MgZn5S4Se2 (P3m1, no. 156); r²SCAN (remark: without LO-TO splitting); maximum zone-center phonon frequency (no LO-TO splitting): 393 cm⁻¹